Calculated properties

Ba7BeSn12O32 (Cm); r²SCANh; magnetization M 0.00 Bohr magnetons per atom
rhombohedral CaZr4Se8 (R-3m); r2SCAN meta-GGA; magnetization M 0.00 Bohr magnetons per atom